{"formula": "Bi1 O3 Rh1(001) surface", "sg": "Pnma, #62", "case": "8.0 Å film", "xc": "DFT-r2SCAN", "surface energy [J/m2]": 1.02}